{"compound": "HgIn", "space_group": "R-3m", "system": "neutral Hg vacancy, 32-atom cell", "method": "GGA-PBE", "average outward movement of the atoms coordinating the defect site [Å]": -0.037, "largest host-atom relaxation distance [Å]": 0.234}
{"compound": "ZnHgSeTe", "space_group": "Pmm2", "system": "neutral V_{Te}, 32-atom supercell at +0.5% (100) epitaxial strain, {100} in tetragonal indexing", "method": "GGA-PBE", "average outward movement of the atoms coordinating the defect site [Å]": -0.120, "largest host-atom relaxation distance [Å]": 0.841}
{"compound": "HfZrTiN3", "space_group": "I4mm", "system": "neutral V_{Ti}, 30-atom supercell", "method": "GGA-PBEsol", "average outward movement of the atoms coordinating the defect site [Å]": 0.099, "largest host-atom relaxation distance [Å]": 0.128}
{"compound": "IrCoAl2", "space_group": "P4/mmm", "system": "neutral Ir_{Co}, 32-atom supercell", "method": "GGA-PBEsol", "average outward movement of the atoms coordinating the defect site [Å]": 0.047, "largest host-atom relaxation distance [Å]": 0.047}
{"compound": "TaSnS4", "space_group": "P-3m1", "system": "neutral V_{Sn}, 24-atom supercell", "method": "r²SCAN+D3(BJ)", "average outward movement of the atoms coordinating the defect site [Å]": 0.020, "largest host-atom relaxation distance [Å]": 0.021}
{"compound": "cubic Laves phase HfZn2", "system": "neutral V_{Zn}, 24-atom supercell", "method": "r2SCAN meta-GGA", "average outward movement of the atoms coordinating the defect site [Å]": -0.062, "largest host-atom relaxation distance [Å]": 0.065}
{"compound": "Ba2TiTaO6", "space_group": "P4/mmm", "system": "neutral O vacancy (next to 1 Ta and 1 Ti), 30-atom cell", "method": "GGA-PBEsol", "average outward movement of the atoms coordinating the defect site [Å]": 0.038, "largest host-atom relaxation distance [Å]": 0.039}
{"compound": "WMoSSe3", "space_group": "P3m1", "system": "neutral Mo vacancy, 24-atom cell", "method": "PBE+D3(BJ)", "average outward movement of the atoms coordinating the defect site [Å]": -0.030, "largest host-atom relaxation distance [Å]": 0.114}
{"compound": "TiW", "space_group": "P21/m", "system": "neutral V_{W}, 32-atom supercell", "method": "r2SCAN meta-GGA", "average outward movement of the atoms coordinating the defect site [Å]": -0.037, "largest host-atom relaxation distance [Å]": 0.383}
{"compound": "InGaAl2O6", "space_group": "R3", "system": "neutral In_{Al} (site 1 of 2), 40-atom supercell", "method": "GGA-PBEsol", "average outward movement of the atoms coordinating the defect site [Å]": 0.160, "largest host-atom relaxation distance [Å]": 0.224}
{"compound": "MoRe3S4Te4", "space_group": "R3m", "system": "neutral V_{S} (next to 3 Re), 24-atom supercell", "method": "GGA-PBEsol", "average outward movement of the atoms coordinating the defect site [Å]": -0.029, "largest host-atom relaxation distance [Å]": 0.041}
{"compound": "LaAlO3", "space_group": "Imma", "system": "neutral V_{O} (site 2 of 2), 40-atom supercell", "method": "GGA-PBEsol", "average outward movement of the atoms coordinating the defect site [Å]": -0.001, "largest host-atom relaxation distance [Å]": 0.051}
{"compound": "YAl2In2N5", "space_group": "R3m", "system": "neutral Al-on-In antisite (site 2 of 2), 40-atom cell", "method": "DFT-LDA", "average outward movement of the atoms coordinating the defect site [Å]": -0.133, "largest host-atom relaxation distance [Å]": 0.138}
{"compound": "In2AlP2As", "space_group": "P-3m1", "system": "neutral P_{As}, 24-atom supercell", "method": "DFT-LDA", "average outward movement of the atoms coordinating the defect site [Å]": -0.056, "largest host-atom relaxation distance [Å]": 0.057}
{"compound": "WMoSi4", "space_group": "P2", "system": "neutral W vacancy (site 1 of 3), 36-atom cell", "method": "GGA-PBE", "average outward movement of the atoms coordinating the defect site [Å]": -0.081, "largest host-atom relaxation distance [Å]": 0.129}
{"compound": "wurtzite CdTe", "space_group": "P63mc", "system": "neutral Cd_{Te}, 36-atom supercell", "method": "r2SCAN meta-GGA", "average outward movement of the atoms coordinating the defect site [Å]": 0.065, "largest host-atom relaxation distance [Å]": 0.392}